First-principles data

When a surface In atom (bonded to 4 O, and to Cl of the adsorbate; 1.0 Å below the adsorbate-free surface's top heavy atom) beside intact adsorbed InCl3 on bare amorphous InGaZnO4 (coverage 0.86 per nm²) is calculated with r2SCAN ΔSCF on r2SCAN+rVV10 geometries (remark: its lab check passed, but had no case like this; one small patch, and a learned potential made the glass; its calibration, in a metal, may not carry over), the In 3d5/2 binding energy (referenced to the vacuum level of the adsorbate-free surface, calibrated to one measured line) is 450.43 eV.